With harmonic transition-state theory on rev-vdW-DF2, we obtain for the reaction Al(acac)(CH3)* → Al(CH3)* + acac* on Mo(321) (acac: acetylacetonate) (remark: this method missed its lab check on barriers) a log10 of the forward rate constant in s⁻¹ (200 °C) of 2.6, a log10 of the forward rate constant in s⁻¹ (300 °C) of 4.5, a log10 of the forward rate constant in s⁻¹ (400 °C) of 5.8 and a log10 of the backward rate constant in s⁻¹ (300 °C, per site at unit coverages) of 2.1.